First-principles data

| formula | symmetry | case | functional | remark | substitutional energy [eV] |
|---|---|---|---|---|---|
| CrFe4Ir | F-43m | Pt substituting for Ir, 1 in 4 | hybrid DFT (HSE06) | - | -0.87 |
| CsLaTe2 | R-3m | P substituting for Te, 1 in 14 | DFT (LDA) | doubtful: it includes the strain energy of another functional's geometry | 2.30 |
| CdI2-type SiS2 | - | point defect Ir_Si, 1 in every 9 substituted | r2SCAN+D3(BJ) | - | 0.55 |
| Pd5CuAs | P4/mmm | Si substituting for As, 1 in 4 | SevenNet-l3i5 (machine-learned potential) | - | -0.82 |
| Rh5Ge7 | I4mm | point defect Pb_Ge (site 1 of 3), 1 in every 21 substituted | DFT (r2SCAN) | - | 0.83 |
| akimotoite (MgSiO3) | R-3 | point defect Be_Si, 1 in every 14 substituted | DFT (r2SCAN) | - | 6.04 |
| Y2PTe | R3m | La substituting for Y (3-fold site), 1 in 14 | AM05 | doubtful: it includes the strain energy of another functional's geometry | 0.17 |
| RuN2 | Pnnm | Li substituting for Ru, 1 in 8 | DFT (r2SCAN) | - | -0.79 |
| Ti2CuAl3 | P3m1 | point defect Pt_Cu, 1 in every 4 substituted | r2SCAN-L | - | -1.70 |
| Ga5AlAsSb5 | Pm | Sn substituting for Ga (site 5 of 5), 1 in 20 | DFT (LDA) | doubtful: it includes the strain energy of another functional's geometry | 0.62 |
| A15 Ti3Ir | - | point defect Ta_Ti, 1 in every 24 substituted | hybrid DFT (HSE06) | doubtful: the cells may differ in a second way, such as a distortion that only some of them made, so their differences needn't come from the stated change | -0.21 |
| TlGe3SbTe5 | Cm | Se substituting for Te (site 3 of 5), 1 in 15 | DFT (LDA) | doubtful: it includes the strain energy of another functional's geometry | -0.14 |
| InAlAsSb | R3m | point defect Ge_Al, 1 in every 7 substituted | TPSS | doubtful: it includes the strain energy of another functional's geometry | 1.21 |
| TiCrN2 | P-3m1 | Mn substituting for Cr (site 1 of 2), 1 in 12 | DFT (r2SCAN) | not the ground state | 0.58 |
| Bi2InSb3Te9 | P3m1 | Pb substituting for Bi (site 1 of 2), 1 in 6 | HSE06+D3(BJ) | doubtful: it includes the strain energy of another functional's geometry | 0.15 |
| RuCo2Cu | P4/mmm | point defect Ag_Cu, 1 in every 8 substituted | MS-B86bl | doubtful: it includes the strain energy of another functional's geometry | 1.00 |
| Sr3Ga2As4 | C2/c | point defect La_Sr (6-fold site), 1 in every 12 substituted | rMS-RPBEl | doubtful: it includes the strain energy of another functional's geometry | 0.22 |
| Hf2VN3 | P-3m1 | Ta substituting for V, 1 in 4 | hybrid DFT (HSE06) | doubtful | -0.22 |
| Au2Ag3 | I4/mmm | Pt substituting for Ag (next to 4 Ag and 8 Au), 1 in 15 | DFT-PBEsol | - | 0.20 |
| Ga7P6As | Cm | point defect S_P (site 4 of 6), 1 in every 12 substituted | WC | doubtful: it includes the strain energy of another functional's geometry | 0.41 |
| Sc2C | P-3m1 | point defect Ti_Sc, 1 in every 18 substituted | hybrid DFT (HSE06) | - | 0.13 |
| scheelite-type CaMoO4 | I41/a | W substituting for Mo, 1 in 8 | hybrid DFT (HSE06) | doubtful: it includes the strain energy of another functional's geometry | -0.72 |
| CuZnRhO4 | Imma | point defect Cd_Zn, 1 in every 4 substituted | DFT-PBEsol | - | 0.87 |
| zircon (ZrSiO4) | - | point defect B_Si, 1 in every 8 substituted | PET-OMat-S (machine-learned potential) | - | 3.14 |